formula, space group, functional, result
Mg5Pt2, Ibam, r²SCAN, single-crystal elastic constant C11 128 GPa; single-crystal elastic constant C12 67.9 GPa; single-crystal elastic constant C13 62.1 GPa; single-crystal elastic constant C22 123 GPa; single-crystal elastic constant C23 47.3 GPa; single-crystal elastic constant C33 124 GPa
Ti3Nb3Si4, Amm2, r²SCAN, single-crystal elastic constant C44 131 GPa; single-crystal elastic constant C55 143 GPa; single-crystal elastic constant C66 146 GPa
La4AsSe3, Cmmm, r2SCAN+rVV10, single-crystal elastic constant C44 23.7 GPa; single-crystal elastic constant C55 81.4 GPa; single-crystal elastic constant C66 23.5 GPa
Rb2Nb3O5Cl7, C2/c, r²SCAN, single-crystal elastic constant C44 22.7 GPa; single-crystal elastic constant C55 12.7 GPa; single-crystal elastic constant C66 12.4 GPa; single-crystal elastic constant C15 2.1 GPa; single-crystal elastic constant C25 -13.0 GPa; single-crystal elastic constant C35 -17.0 GPa